DFT results

When scheelite WCaO$_{4}$ (+3% uniaxial strain along [001]) is calculated with SevenNet-l3i5 (machine-learned potential), the lowest zone-center optical phonon frequency (negative if imaginary) is 64.97 cm⁻¹.
We ran HSE06+D3(BJ) on NbS$_{2}$F$_{2}$ (space group P$\bar{1}$) (at 4 GPa) and found that its calculated energy gap is 2.59 eV.
We ran GGA-PBEsol on GaAu$_{3}$Ca$_{2}$ (space group Cm) and found that its ρ(300 K) is 27.3 uOhm cm.
We ran r2SCAN meta-GGA on Ag$_{3}$K$_{3}$Sb$_{2}$ (space group R$\bar{3}$m) and found that its calculated density is 4.569 g cm⁻³, its average nearest-neighbour interatomic distance is 3.082 angstrom, its lattice parameter a is 6.149 angstrom, its c is 22.79 angstrom and its mean first-shell distance ⟨R⟩ for the K site is 3.847 angstrom.